InNTi₃ (C2/m), (010) face, 6.2 Å film / r²SCAN+SOC / work function Φ: 3.81 eV
AgAlGa₅Sr (P4mm) / PET-OMAD-S (machine-learned potential) / heat of formation: -0.24 eV per atom
AuZn₂Zr (F4̄3m), (110) face, 6.8 Å film / DFT-PBEsol / electronic density of states near the Fermi level (within about 0.2 eV): 0.629 states/eV per atom
Sr3SiO (Pnma), (001) surface, 14.1 Å film / hybrid DFT (HSE06) / surface energy per unit area: 0.60 J m-2